Compound	Space group	Method	Result	observed
LiAlO2	I41/amd	DFT-r2SCAN	ρ 3.53 g/cm³; E_compound − E_competing phases 31 meV/atom; energy of cohesion 5.65 eV/atom	density 3.51 g/cm³ (δ)
RbBe2F5	C2, #5	DFT-r2SCAN	ρ 2.77 g/cm³	-
Mg3Pd2Au2H2	I4/mmm, #139	DFT-r2SCAN	ρ 9.35 g/cm³; E_compound − E_competing phases 121 meV/atom; energy of cohesion 3.14 eV/atom; density of states at the Fermi energy 0.23 per eV per atom	-
ScMg6AlB4	P-6m2, #187	DFT-PBEsol	ρ 2.34 g/cm³; density of states at the Fermi energy 0.32 per eV per atom	-
NiCuZn	I4mm, #107	DFT-r2SCAN	ρ 8.95 g/cm³; energy of cohesion 3.44 eV/atom; density of states at the Fermi energy 0.348 per eV per atom	-
NbO2(ClO2)	C2, #5	r2SCAN+rVV10	ρ 3.62 g/cm³; E_compound − E_competing phases 231 meV/atom; energy of cohesion 4.78 eV/atom	-
TeO2	Pbcn	DFT-r2SCAN	ρ 5.54 g/cm³; energy of cohesion 3.71 eV/atom	TeO2 (P41212): cohesive energy 3.57 eV per atom (heats of formation); TeO2 (paratellurite, P41212): density 6 g/cm³ (293 K)
Cu2Ga2Te3Se	C2, #5	DFT-r2SCAN	ρ 5.84 g/cm³; E_compound − E_competing phases 12 meV/atom; energy of cohesion 3.24 eV/atom	-
Li2PdCu	P-6m2, #187	DFT-r2SCAN	ρ 5.72 g/cm³; E_compound − E_competing phases 96 meV/atom; energy of cohesion 2.95 eV/atom; density of states at the Fermi energy 0.32 per eV per atom	-
KAu(IO3)4	P1, #1	DFT-r2SCAN	ρ 5.20 g/cm³; E_compound − E_competing phases -8 meV/atom; energy of cohesion 2.87 eV/atom	-
TlAlTe2	I4/mcm, #140	r2SCAN+rVV10	ρ 6.52 g/cm³; E_compound − E_competing phases -100 meV/atom; energy of cohesion 3.33 eV/atom	-
SrCu2S2	P-3m1	DFT-r2SCAN	ρ 5.00 g/cm³; E_compound − E_competing phases 40 meV/atom; energy of cohesion 4.18 eV/atom	-
NbPdSn	F-43m, #216	DFT-PBEsol	ρ 8.88 g/cm³; density of states at the Fermi energy 1.66 per eV per atom	-
Ba2BiSbI2	P-4m2	r2SCAN+rVV10	ρ 6.29 g/cm³; energy of cohesion 3.63 eV/atom; density of states at the Fermi energy 0.09 per eV per atom	-
Sc2Zr2MoTc7	Cm, #8	DFT-r2SCAN	ρ 8.56 g/cm³; E_compound − E_competing phases 7 meV/atom; energy of cohesion 6.06 eV/atom; density of states at the Fermi energy 1.05 per eV per atom	-
LiLaSiS4	Ama2, #40	r2SCAN+rVV10	ρ 3.30 g/cm³; E_compound − E_competing phases -20 meV/atom; energy of cohesion 4.93 eV/atom	-
Li2MoO3 (lithium molybdate(IV))	P-1, #2	r2SCAN+U	ρ 4.61 g/cm³; E_compound − E_competing phases 39 meV/atom	Li2MoO3 (α, cubic, Fm-3m): density 4.89 g/cm³ (X-ray density, X-ray diffraction)
HfZrN2Se	P-3m1	DFT-r2SCAN	ρ 8.27 g/cm³; E_compound − E_competing phases 1 meV/atom; energy of cohesion 6.72 eV/atom	-
ZrV2H3	Cc, #9	DFT-r2SCAN	ρ 5.69 g/cm³; E_compound − E_competing phases 53 meV/atom; energy of cohesion 4.03 eV/atom; density of states at the Fermi energy 0.43 per eV per atom	-
BaHfP2	R-3m	DFT-HSE06	ρ 6.41 g/cm³; E_compound − E_competing phases 28 meV/atom	-
Y2O2Te (yttrium oxytelluride)	I4/mmm, #139	DFT-r2SCAN	ρ 5.84 g/cm³; energy of cohesion 6.49 eV/atom	-
vacancy-ordered double perovskite potassium hexachlorotitanate	-	r2SCAN+rVV10	ρ 2.48 g/cm³; E_compound − E_competing phases -80 meV/atom; energy of cohesion 3.78 eV/atom	density 2.4 g/cm³ (298 K)
InOBr (indium oxybromide)	Pmmn, #59	r2SCAN+rVV10	ρ 5.49 g/cm³; E_compound − E_competing phases -2 meV/atom; energy of cohesion 3.84 eV/atom	-
BaMg3Rh2	P4/nmm, #129	DFT-r2SCAN	ρ 4.46 g/cm³; E_compound − E_competing phases 70 meV/atom; energy of cohesion 3.33 eV/atom; density of states at the Fermi energy 0.57 per eV per atom	-